Task: estimate the r²SCAN result for Zr2Ca3O7 (space group #63).
Answer: NN Zr–O separation 2.07 angstrom and NN Ca–O separation 2.21 angstrom

Task: estimate the r²SCAN result for PtAg7 (space group Fm-3m).
Answer: first-neighbor distance r(Ag–Ag) 2.88 angstrom and NN Pt–Ag separation 2.88 angstrom

Task: estimate the r²SCAN result for Sr2(O2)F2 (space group C2/m).
Answer: first-neighbor distance r(O–O) 1.49 angstrom and NN Sr–F separation 2.51 angstrom

Q: What does r²SCAN give for CrCeOS2 (space group #12)?
A: The NN Cr–O separation is 1.97 angstrom, the NN Ce–O separation is 2.32 angstrom and the NN Cr–S separation is 2.44 angstrom.

Q: What does r²SCAN give for TiTl2F6 (space group #164)?
A: The NN Ti–F separation is 1.88 angstrom and the NN Tl–F separation is 2.91 angstrom.

Q: What does r2SCAN+rVV10 give for GaCdSbSe (space group #160)?
A: The NN Ga–Se separation is 2.46 angstrom, the NN Ga–Sb separation is 2.63 angstrom and the NN Cd–Se separation is 2.68 angstrom.

Q: What does r²SCAN give for CaTiB2O6 (space group #148)?
A: The NN B–O separation is 1.37 angstrom, the NN Ti–O separation is 1.96 angstrom and the NN Ca–O separation is 2.39 angstrom.

Task: estimate the r²SCAN result for Cs2Co3S4 (space group Ibam).
Answer: NN Co–S separation 2.30 angstrom and NN Cs–S separation 3.56 angstrom

Task: estimate the r²SCAN result for RbZnSO4Cl (space group #14).
Answer: NN S–O separation 1.45 angstrom, NN Zn–O separation 1.95 angstrom, NN Zn–Cl separation 2.19 angstrom and NN Rb–O separation 2.91 angstrom

Q: What does r2SCAN+U give for TiO (titanium monoxide) (space group #189)?
A: The NN Ti–O separation is 1.96 angstrom.

Q: What does r²SCAN give for NdNaO2 (space group #141)?
A: The NN Na–O separation is 2.40 angstrom and the NN Nd–O separation is 2.40 angstrom.

Q: What does r²SCAN give for Tm2S3 (thulium(III) sulfide) (space group #167)?
A: The NN Tm–S separation is 2.66 angstrom.

Q: What does r²SCAN give for ZnSO4 (zinc sulfate) (space group #216)?
A: The NN S–O separation is 1.46 angstrom and the NN Zn–O separation is 1.91 angstrom.

Q: What does r²SCAN give for Ca4SiN4 (space group #14)?
A: The NN Si–N separation is 1.77 angstrom and the NN Ca–N separation is 2.35 angstrom.

Q: What does r²SCAN give for Rh3Np (space group #221)?
A: The NN Np–Rh separation is 2.84 angstrom.

Task: estimate the r²SCAN result for Ba2CaWO6 (space group I4/m).
Answer: NN W–O separation 1.93 angstrom, NN Ca–O separation 2.29 angstrom and NN Ba–O separation 2.82 angstrom